Calculated properties

Q: What does HSE06 on r2SCAN+rVV10 geometries give for polar orthorhombic Hf0.5Zr0.5O2 (space group 29) with cation-site Sc at 6.25% and compensating O vacancies on 1.56% of the O sublattice ((111) epitaxial film, +2% biaxial strain, alloy modeled by one Hf15Zr15Sc2O63 SQS, polarization reversal of 32 formula units along the lowest path found without constraints)?
A: The calculated band gap Eg (at the transition state) is 5.36 eV.